Computed values

## 4H polytype of SiC containing 10^18.8 Al dopant atoms/cm³ after growth at 2200 °C with anion share 1
r²SCAN results
log10 hole carrier concentration (cm-3): 18.08
decimal logarithm of the compensation charge density in cm⁻³: 13.84
supersaturation Δμ: -1.57 eV